compound	symmetry	case	theory	remark	net moment [μB/atom]
tetragonal NiPt₄	#87	(110) slab, 4.3 Å film	LDA	-	0.4
cubic AgCl₆Cs₂Fe	#225	(110) slab, 7.1 Å film	AM05	not the ground state	0.5
tetragonal Ni₄Rh₅	#139	(001) slab, 5.5 Å film	PBEsol	-	0.2
MoO₂	-	film with its surfaces parallel to the (111) planes, about 8 Å thick, with S for the outermost O	HSE06	doubtful: the run may have ended in a false, metastable or unconverged electronic or spin state	0.2
Mn2Ni3Cu3	R32	-	r2SCAN	-	1.1
orthorhombic Al₂Fe₃	#43	-	r2SCAN	-	1.4
trigonal As₂CoO₆	#162	(101̄1) slab, 9.1 Å film	PBEsol	not the ground state	0.3
trigonal CdCl₆CrTl	#149	(112̄0) slab, 9.7 Å film	r2SCAN	-	0.3
Ce2AuP2O	C2/m	(110) surface, 3.9 Å film	PBEsol	-	0.2
orthorhombic Cs₂MnO₄Rb	#44	(100) slab, 15.7 Å film	HSE06	-	0.2
V2TaNbO8	Immm	-	PBEsol	-	0.3
tetragonal Br₂Cl₄K₂Mn	#139	(101) slab, 5.7 Å film	HSE06	-	0.3
Al₅V	-	film with its surfaces parallel to the (101̄0) planes, about 13 Å thick ({11-20} on the underlying hexagonal axes), with In for the outermost Al	HSE03	-	0.3
trigonal Ag₂CoCu₃	#164	(112̄0) slab, 8.0 Å film	PBEsol	-	0.3
Mn4CuS8	F-43m	-	PBEsol	not the ground state	0.4
tetragonal FePt₂W	#139	-	r2SCAN	-	0.6
cubic Co₃Ni	#221	-	r2SCAN	-	1.5
monoclinic Bi₂Br₂MgMnS₄	#12	-	TASK	not the ground state	0.5
trigonal Cu₂P₂U	#164	-	PBEsol+SOC	doubtful: the run may have ended in a false, metastable or unconverged electronic or spin state	0.0
SrNiO3	R-3m	-	vdW-DF2	-	0.2
tetragonal B₂Fe₂Gd	#139	(101) slab, 10.0 Å film	PBEsol	-	1.6
tetragonal AgAu₄Mn	#123	(101) slab, 6.3 Å film	r2SCAN	not the ground state	0.8
rhombohedral F₆KU	#148	-	PBEsol	-	0.1
tetragonal CeCuOS	#129	-	optB86b-vdW	-	0.2